Computed values

Within DFT-HSE06, a W(Al) center in rhombohedral AlF3 is found to have a spectral width of the emission at T = 300 K (h⁺ capture, initial q = 0) of 0.83 eV.

Interstitial Ti in α-Si3N4 in P31c was studied in DD-RSH-CAM (remark: a lower state may be missing; this method missed its lab check on levels), where its spectral width of the emission at T = 300 K (h⁺ capture, initial q = +1) equals 0.58 eV.

Within DD-RSH-CAM, a Li(Be) center in wurtzite BeO (remark: a lower state may be missing; this method missed its lab check on levels) is found to have a spectral width of the emission at T = 300 K (e⁻ capture, initial q = 0) of 1.04 eV.

Within DFT-HSE06, a Pt(i) center in anatase O2Ti (remark: a lower state may be missing; an unsure finite-size correction; the carriers may be the host's own; a charge may not be stable; this method missed its lab check on levels) is found to have a spectral width of the emission at T = 300 K (e⁻ capture, initial q = +5) of 0.64 eV.

Au on Ga's site in beta-Ga2O3 in C2/m (on the 4i site with 6 O neighbours at a mean 2.00 Å) was studied in DD-RSH-CAM, where its spectral width of the emission at T = 300 K (e⁻ capture, initial q = +1) equals 0.74 eV.

Within DD-RSH-CAM, Er on the Ge site in zinc-blende GeSi (remark: not converged with the cell's size; a charge may not be stable; this method missed its lab check on levels) is found to have a spectral width of the emission at T = 300 K (e⁻ capture, initial q = 0) of 0.28 eV.

Within DD-RSH-CAM, a Ni(i) center in Al3N4Y in Cm (an ordered alloy) (remark: a lower state may be missing; this method missed its lab check on levels) is found to have a spectral width of the emission at T = 300 K (h⁺ capture, initial q = +1) of 0.65 eV.

Interstitial Ni in cubic BAs in F-43m was studied in DFT-HSE06 (remark: a lower state may be missing; this method missed its lab check on levels), where its spectral width of the emission at T = 300 K (e⁻ capture, initial q = +1) equals 0.19 eV.

Within DFT-HSE06, a Mo(Si) center in 4H-CSi in P63mc (on the 2a site with 4 C neighbours at a mean 1.88 Å) is found to have a spectral width of the emission at T = 300 K (e⁻ capture, initial q = +1) of 0.44 eV.

Within DFT-HSE06, Si on N's site in BN in F-43m (remark: not checked against measurements) is found to have a spectral width of the emission at T = 300 K (e⁻ capture, initial q = 0) of 0.72 eV.

A Co(i) center in B1 MgO was studied in DD-RSH-CAM (remark: a lower state may be missing; this method missed its lab check on levels), where its spectral width of the emission at T = 300 K (h⁺ capture, initial q = +1) equals 0.86 eV.

Within DD-RSH-CAM, a P(N) center in wurtzite AlN is found to have a spectral width of the emission at T = 300 K (e⁻ capture, initial q = +1) of 0.60 eV.

Within DFT-HSE06, a Rh(C) center in C in Fd-3m is found to have a spectral width of the emission at T = 300 K (h⁺ capture, initial q = 0) of 0.42 eV.

Within DFT-HSE06, Cr on Zr's site in HfZrO4 in P21 (an ordered alloy) (remark: this method missed its lab check on levels) is found to have a spectral width of the emission at T = 300 K (e⁻ capture, initial q = 0) of 0.79 eV.

A Mo(Sc) center in Al7N8Sc in Cm (an ordered alloy) was studied in DD-RSH-CAM, where its spectral width of the emission at T = 300 K (e⁻ capture, initial q = +2) equals 0.67 eV.

Within DFT-HSE06, a Hf(Zn) center in TeZn in F-43m is found to have a spectral width of the emission at T = 300 K (e⁻ capture, initial q = +2) of 0.22 eV.